Calculated properties

formula	space group	case	method	remark	result	lab value
Zn3Cd4Se7	R3m, #160	-	DFT-PBEsol	-	volume 26 Å³ per atom	-
SiO2	C222_1, #20	-	r2SCAN+D3(BJ)-ATM	-	computed band gap 6.3 eV	SiO2 (phase not stated): band gap 9.0 eV (300 K)
TaTl2KSe4	I-42m, #121	-	DFT-PBEsol	-	static dielectric constant 16	-
TaNbTi	Imma	on the lattice of TaNbMn	hybrid DFT (HSE06)	doubtful: it relaxed to a cell whose proportions differ from the given one's by over 8%; without LO-TO splitting	highest zone-center phonon frequency 383 cm⁻¹	-